PBEsol+SOC run on Fe6Si [R-3m], no spin (remark: doubtful: it includes the strain energy of another functional's geometry) finished: energy relative to the ferromagnetic start = 305.9 meV per Fe atom
r²SCAN run on Zr5PtFe4 [P4/mmm], no spin (remark: doubtful: it includes the strain energy of another functional's geometry) finished: energy relative to the ferromagnetic start = 126.2 meV per Fe atom
LAK run on La3FeO6 [Cmc21], no spin (remark: doubtful: it includes the strain energy of another functional's geometry) finished: energy relative to the ferromagnetic start = 3087 meV per Fe atom
HSE06 run on Fe3Au8 [C2/m], spins alternating (010) planes (remark: doubtful: it includes the strain energy of another functional's geometry) finished: energy relative to the ferromagnetic start = 52.70 meV per Fe atom
PBEsol run on Fe2Pt3Al [Cmmm], no spin (remark: doubtful) finished: energy relative to the ferromagnetic start = 655.0 meV per Fe atom
BEEF-vdW run on Fe6TlSn [P4/mmm], spins alternating (100) planes (remark: doubtful: it includes the strain energy of another functional's geometry) finished: energy relative to the ferromagnetic start = 185.5 meV per Fe atom
HSE06 run on Zr4FeN2 [Cmcm], spins alternating (001) planes (remark: doubtful: it includes the strain energy of another functional's geometry) finished: energy relative to the ferromagnetic start = 8.04 meV per Fe atom
BEEF-vdW run on LaTa2Fe3 [P4/mmm], no spin (remark: doubtful: it includes the strain energy of another functional's geometry) finished: energy relative to the ferromagnetic start = -0.02 meV per Fe atom
PBEsol run on CdFeC2O6 [R-3], no spin (remark: doubtful: the cells may be in different spin or electronic states, so their differences needn't come from the stated change) finished: energy relative to the ferromagnetic start = 586.8 meV per Fe atom
r2SCAN-L run on Ta2WFe [P4/mmm], spins alternating (110) planes (remark: doubtful: it includes the strain energy of another functional's geometry) finished: energy relative to the ferromagnetic start = 111.0 meV per Fe atom
OFR2 run on Fe2Pd3Au [P4/mmm], no spin (remark: doubtful: it includes the strain energy of another functional's geometry) finished: energy relative to the ferromagnetic start = 1077 meV per Fe atom
LDA run on FeS6F2 [P-1], spins alternating (001) planes (remark: doubtful: it includes the strain energy of another functional's geometry) finished: energy relative to the ferromagnetic start = -0.33 meV per Fe atom